DFT results

With r2SCAN, we obtain for interstitial H next to interstitial H in 4H-SiC in P63mc (net spin 1 μB at charge -1 and 0 μB at charge -2) (remark: one charge is never the lowest (negative U); the pair isn't bound at some charges; such energies were too low in their lab check) an E$_{em}$^vert (e⁻ capture, initial q = -1) of 0.77 eV, a vertical optical transition energy for electron ionization at q = -2 of 1.88 eV, a vertical optical emission energy, defect to valence band, charge -2 before capture of 0.73 eV and an optical ionization energy (vertical) for hole detrapping from charge -1 of 1.83 eV.

With ωB97M-V//ωB97X-D3(BJ), we obtain for the gas-phase dissociative electron attachment e⁻ + TiCpBr3 → TiBr3 + Cp⁻ (remark: not checked against measurements) a 0 K thermochemical threshold energy of 1.21 eV.

With LAK on r²SCAN geometries, we obtain for an In atom (neighbours O at 2.11, 2.19, 2.21, 2.24, 2.28, 2.50 and 2.53 Å; nearest metal In at 3.10 Å; 5.0 Å from the defect) at an O vacancy holding two H (charge +1; as H2; the missing O was bonded to 1 In and 2 Ga; nearest metals Ga at 1.8 Å, In at 2.1 Å, Ga at 3.0 Å, Ga at 3.0 Å and Ga at 3.2 Å) in amorphous InGaO_x (In/Ga = 1/1) (remark: not checked against measurements; a learned potential made the glass; it may ionize in a larger cell; the isotropic part lacks core polarization; this form is never the stable one in HSE06) a Fermi contact term for ¹¹⁵In of 153 MHz, a ¹¹⁵In hyperfine coupling tensor principal component (smallest in magnitude) of 151 MHz, a principal hyperfine parameter A$_{ii}$ of ¹¹⁵In (second largest in magnitude) of 152 MHz and a principal value of A(¹¹⁵In) with the largest magnitude of 157 MHz.

With HSE06, we obtain for a Sb atom occupying a N lattice site in beta-Si$_{3}$N$_{4}$ in P6$_{3}$/m, hexagonal (charge +1, spin 1/2, on the N site with 3 Si at a mean 1.74 Å, about Cs symmetry, nucleus: Si with 3 N at 1.72 to 1.77 Å and 1 Sb at 2.41 Å, 2.41 Å from the atom with the most spin, mean of 2 alike) (remark: this charge is never the stable one; the isotropic part lacks core polarization) a ²⁹Si Fermi contact term of 8.28 MHz and an anisotropic ²⁹Si hyperfine constant b (A∥ = a + 2b) of -1.73 MHz.

Calculations on rutile TiO$_{2}$ codoped with 2 In_Ti and 2 Ta_Ti per 8 f.u. (lowest arrangement found, stress-free, space group Ima2, the ideal rutile cell's axes a ≤ b) with r²SCAN+rVV10 (remark: not checked against measurements) yield a lattice parameter a of 4.703 angstrom, a lattice constant b of 4.703 angstrom, a unit-cell edge length c of 3.071 angstrom, a formula-unit volume of 33.95 Å3 and a largest departure of a unit-cell angle from 90° of 1.5 deg.

With HSE06, we obtain for Si on Zr's site in a stack of orthorhombic Hf0.5Zr0.5O2 between TiN(111) electrodes with 5.6 more O per nm² (3.2 Å from the electrode's outer plane at interface 2, in the orthorhombic Hf0.5Zr0.5O2, at a site bonded to 6 O, 6.3×10¹³ per cm²) (remark: one site in one model; run without spin; only its sign was checked against measurements) a ΔSBH for electrons (positive = increase in effective work function) of -0.01 eV.

Calculations on the reaction [C2H3O2]* + Ru(dmbd)(CO)3 → [C2H3O2]Ru(dmbd)(CO)2* + CO (Ru(dmbd)(CO)3 = tricarbonyl(2,3-dimethylbutadiene)ruthenium) at a full inhibitor layer of acetic acid (bound by AcOH → C2H3O2* + ½ H2; 6.7 per nm²) on bare Cu(111) surface (1.48 nm² cell, gas at 10 Pa) with transition-state theory on optB88-vdW//r²SCAN+rVV10 (remark: not checked against measurements; an unconfirmed saddle; with estimated vibrations) yield a log10 of the site-normalized net reaction rate in s⁻¹ at 150 °C, with competing channels neglected of -19.9, a log10 of the site-normalized net reaction rate in s⁻¹ at 250 °C, with competing channels neglected of -16.8 and a log10 of the site-normalized net reaction rate in s⁻¹ at 350 °C, with competing channels neglected of -14.6.

Calculations on an O atom (bonded to 1 Si at 1.61 Å and 2 In at 2.17 to 2.22 Å; 0.5 Å into the amorphous InGaZnO4 from the interface) in a stack of a-SiO$_{2}$-coated a-InGaZnO$_{4}$ (model structure 2) with PBEsol ΔSCF on HSE06 geometries (remark: atoms' shifts narrowly missed their lab check; one small model of the interface) yield a ΔBE(O 1s) vs. the amorphous InGaZnO$_{4}$ interior mean of 0.76 eV, an O 1s binding energy shift without final-state screening, measured from the average line inside the amorphous InGaZnO$_{4}$ of -0.02 eV and a final-state term of ΔE$_{B}$(O 1s) relative to the mean line inside the a-InGaZnO$_{4}$ of 0.78 eV.

With r2SCAN, we obtain for F on O's site next to Li on Zn's site in InGaZnO4 in P2/m (Ga and Zn ordered in rows, charge 0, on the O site with 1 Zn at 1.98 Å and 3 In at 2.15 to 2.17 Å) a ⟨q$_{Bader}$⟩ over 2 O atoms at 3.7 Å from the defect centre of -1.29 e, an atoms-in-molecules (AIM) charge of one gallium atom 3.8 Å from the defect's center of 1.93 e, an atoms-in-molecules (AIM) charge of one gallium atom 3.9 Å from the defect's center of 1.93 e and an atoms-in-molecules (AIM) charge of one zinc atom 3.9 Å from the defect's center of 1.33 e.

Calculations on the Σ11 (441)/(-2-25)[1-10] asymmetric tilt grain boundary in fcc Rh with LAK + Landauer transport (remark: the same calculation in r2SCAN missed its lab check; a lower structure may exist; may depend on the cell's size) yield a RA of 0.329 fΩ m², an average probability that an electron coming from the (441) grain is reflected of 43.1 %, an average probability that an electron coming from the (-2-25) grain is reflected of 44.0 % and a G/A (Landauer) of 1.323 ×10¹⁵ S/m².

Calculations on Li interstitial impurity inside a free-standing trigonal-prismatic (2H) WSe$_{2}$ monolayer with HSE06 (remark: the same atoms are lower as another defect; such sites, shapes and spins missed their lab check) yield a net Bader charge of Li in the -2 charge state of 0.79 e.

With PBEsol ΔSCF on r²SCAN+rVV10 geometries, we obtain for a surface O atom (bonded to 3 Hf, and to In of the adsorbate; 2.5 Å below the adsorbate-free surface's top heavy atom) beside intact adsorbed InMe3 on amorphous HfO$_{2}$ surface with OH at an areal density of 6.7 nm⁻² (coverage 0.84 per nm²) (remark: its lab check passed, but had no case like this; one small patch, and a learned potential made the glass) a BE(O 1s) relative to E$_{vac}$ of the surface prior to adsorption (single-line experimental calibration) of 534.51 eV and an O 1s BE shift from the substrate signal of 0.00 eV.

Calculations on the gas-phase reaction SiH3(NEt2) → SiH2(NEt2) + H with ωB97M-V//PBE0-D3(BJ) yield a bond dissociation energy at 298 K (as an enthalpy) of 373.9 kJ mol⁻¹, a reaction Gibbs free energy at 298 K and 1 bar of 339 kJ mol⁻¹, a reaction Gibbs free energy at 500 K and 1 bar of 314 kJ mol⁻¹ and a reaction Gibbs free energy at 700 K and 1 bar of 289 kJ mol⁻¹.

Calculations on an O atom (bonded to 2 In and 2 Zn at 2.05 to 2.14 Å) in a-In–Ga–Zn–O with cation ratio In:Ga:Zn = 4:2:3 (defect-free, quenched sample 3) with r²SCAN with semicore states (remark: such values missed their lab check; a learned potential made the glass) yield a ¹⁷O quadrupole coupling C_Q (eQV_zz/h) of 1.52 MHz.

With CCSD(T)//PBE0-D3(BJ), we obtain for the gas-phase reaction Co(SiCl3)(CO)4 → Co(CO)4 + SiCl3 (remark: not checked against measurements; a large T1 diagnostic) a bond dissociation energy at 298 K (as an enthalpy) of 270.4 kJ mol⁻¹.

With r²SCAN on r²SCAN+rVV10 geometries, we obtain for a C atom (bonded to H and 2 C) of intact adsorbed hexafluoroacetylacetone (enol) on amorphous Al$_{2}$O$_{3}$ surface with OH at an areal density of 7.2 nm⁻² (coverage 0.90 per nm²) (remark: one small patch, and a learned potential made the glass; the surface is metastable, as it has a lower form; less sure, as electrons probably drifted into a level that the hole pulls down) a final-state Bader charge of C, including the core-hole charge of -1.22 e and an extra electrons in the adsorbate's Bader volumes with the core hole relative to the ground state (overestimate of charge transfer) of 0.15.

Calculations on the aqueous equilibrium [Ir(H2O)6]³⁺ + NO3⁻ ⇌ [Ir(NO3)(H2O)5]²⁺ + H2O (ligand, in any protonation state: nitrate) with ωB97M-V/SMD//B3LYP-D4 with 12 explicit outer waters (remark: this method missed its lab check; the method's mean absolute error on like measurements is 1.8 log units) yield a log10 of the association constant at 25 °C of -0.6 and a standard Gibbs free energy of reaction at 25 °C of 3.4 kJ mol⁻¹.

Calculations on the reaction [C4H12NSi]H* + Hf(NMe2)4 → [C4H12NSi]Hf(NMe2)3* + HNMe2 (Hf(NMe2)4 = tetrakis(dimethylamido)hafnium) at a full inhibitor layer of bis(dimethylamino)dimethylsilane (bound by SiMe2(NMe2)2 + 2 H* → SiC4H13N* + C2H7N; 2.0 per nm²) on amorphous WO$_{3}$ slab with a surface OH density of 4.1 per nm², modeling the native oxide on tungsten (1.46 nm² cell) with ωB97M-V//r²SCAN+rVV10 (remark: not checked against measurements; a structure isn't fully relaxed; from a constrained structure, not a true saddle; one patch of a glass that a learned potential made; other bonds change too; the reference layer relaxed to a lower form) yield a transition-state level, with the zero of energy at the separated reactants of 0.48 eV.

With PBE0-D3(BJ) on r²SCAN+rVV10 geometries, we obtain for one N2 molecule in amorphous SiO2 with one OH group to six Si (modelled as Si36O75H6) (at one cell's bottleneck, centred 0.96 Å from the nearest atom of the undisturbed glass, closest contact N to H 2.12 Å) (remark: not checked against measurements; the glass is a bond-switching model; the barrier is only a lower bound for its path) a permeation energy barrier ΔE$_{perm}$ (top of the easiest pathway through the glass, with the free gas as zero) of 0.84 eV and an activation energy for diffusion, from the most stable site to the top of the easiest path through the glass of 1.07 eV.

With r²SCAN+rVV10, we obtain for single W atom on unsupported 1H-phase MoSe$_{2}$ monolayer with a pore left by removing one Mo and its full shell of six Se (at the transition state for passing through) a d$_{⊥}$ from the sheet mid-plane of 0.44 angstrom, a QTAIM charge of W of 0.74 e, a Hirshfeld spin population of W, N↑ − N↓ of 0.01 Bohr magnetons, a M$_{tot}$ of 0 Bohr magnetons, a shortest W–Se distance d$_{min}$ of 2.50 angstrom and a shortest W–Mo distance d$_{min}$ of 2.70 angstrom.

Calculations on the aqueous cleavage of the Si-Si bond of SiHF-Si on an edge of a ten-atom cage cut from silicon and capped with H, as on a (100) face (a cluster model of silicon) by HF2⁻ (3 further explicit waters, etchant at 1 mol/L, an alternative to the lowest path found, associative path) with LC-ωPBE-D3(BJ)/SMD//B3LYP-D4 (remark: this method missed its lab check; rough, as a constrained structure stands in for a saddle) yield a Gibbs free energy of activation ΔG‡ at 25 °C for the greatest climb from the reactants or any previously reached minimum of 90.2 kJ mol⁻¹.

Calculations on the Ca–Os pair (neutral atoms, isolated) (lowest electronic state found, classical scattering by the repulsive part of the potential, by centre-of-mass energy) with scalar-relativistic CCSD(T) (remark: not checked against measurements; less sure, as one determinant describes the pair poorly) yield an elastic momentum-transfer cross section Q$_{m}$ at 100 eV of 4.11 Å² and an elastic momentum-transfer cross section Q$_{m}$ at 300 eV of 2.64 Å².

Calculations on the Ne–Ru pair (neutral atoms, isolated) (lowest electronic state found, head-on collision, by centre-of-mass energy) with scalar-relativistic r²SCAN (remark: not checked against measurements) yield a minimum interatomic separation R$_{min}$ in a collision at 1000 eV of 0.4789 angstrom and a minimum interatomic separation R$_{min}$ in a collision at 3000 eV of 0.3133 angstrom.

Calculations on the Al–S pair (neutral atoms, isolated) (lowest electronic state found, relative to the separate atoms) with scalar-relativistic PBE0 (remark: not checked against measurements) yield a V(r = 1.5 Å) of 2.843 eV, a V(r = 1.6 Å) of -0.310 eV and a V(r = 1.8 Å) of -3.421 eV.

Calculations on interstitial Cr in cubic BAs in F-43m (with the pure elements as reservoirs) with HSE06 (remark: a lower state may be missing; a hybrid suits this metal reservoir poorly; not checked against measurements) yield a midgap formation energy of 4.20 eV, a lowest-formation-energy charge state at midgap of 1 e, a defect formation energy ΔH$_{D}$,q (q = +2, E$_{F}$ = E$_{V}$) of 3.27 eV, a defect formation energy ΔH$_{D}$,q (q = +1, E$_{F}$ = E$_{V}$) of 3.28 eV and a defect formation energy ΔH$_{D}$,q (q = 0, E$_{F}$ = E$_{V}$) of 4.34 eV.

Calculations on MgNiGe in Pnma (r2SCAN structure, axes b < a < c) with HSE06 yield a resistivity–mean free path product for transport along a, constant-λ approximation of 20.6 ×10⁻¹⁶ Ω m², a ρ₀λ product along b (constant mean free path approximation) of 10.4 ×10⁻¹⁶ Ω m², a ρ₀λ product along c (constant mean free path approximation) of 15.1 ×10⁻¹⁶ Ω m² and a ρ$_{0λ}$ from the directionally averaged conductivity in the constant-mean-free-path approximation of 14.2 ×10⁻¹⁶ Ω m².

Calculations on atomic Cl adsorbed on Si-terminated tetragonal MoSi2(112) precovered with 3.2 CH per nm² (1.24 nm² cell) with rev-vdW-DF2 yield a q$_{ads}$ (Bader) of -0.74 e, a work function shift upon adsorption of 0.27 eV and a harmonic ν$_{max}$ of the adsorbate of 303 cm-1.

With CCSD(T)//ωB97X-D3(BJ), we obtain for the gas-phase dissociation Sc(MeCp) → Sc + MeCp (remark: not checked against measurements) an energy required to break the bond at T = 0 K of 3.54 eV.

With B2GP-PLYP-D3(BJ)//ωB97X-D3(BJ), we obtain for the removal of OH from gaseous TaO(OH)$_{3}$ to leave TaO(OH)$_{2}$ (remark: not checked against measurements) an energy required to break the bond at T = 0 K of 5.53 eV.

Calculations on the Ge-Ge bond-breaking attack of HF$_{2}$⁻(aq) on the GeHF$_{2}$-GeH$_{3}$ cluster model of germanium (3 further explicit waters, etchant at 1 mol/L, associative path) with LC-ωPBE-D3(BJ)/SMD//B3LYP-D4 (remark: this method missed its lab check; in ωB97M-V/SMD it lies below a neighboring minimum, so is no barrier from that side) yield a Gibbs free energy change from the free reactants to the second transition state (formation of the Ge–F bond and 2 hydrogen transfers) at 25 °C of 63.5 kJ mol⁻¹.

Calculations on Ni(CH$_{3}$C(O)CHC(CH$_{2}$)O)(acac)(ads) → Ni(acac)(ads) + CH$_{3}$C(O)CHC(CH$_{2}$)O(ads) on Ni(111) (acac: acetylacetonate) with r²SCAN+rVV10//rev-vdW-DF2 (remark: this method puts whole depositions too far uphill; its magnetic state may differ from rev-vdW-DF2's) yield an energy change of the surface reaction, each species adsorbed on its own of 0.72 eV.

With RPBE//rev-vdW-DF2, we obtain for the reaction Al(C2H5)(acac)* → Al(acac)* + C2H5* on Al/Co-terminated CoAl(110) (acac: acetylacetonate) (remark: the program warned about an electronic state) a barrier height from the adsorbed reactant to the transition state of 0.04 eV.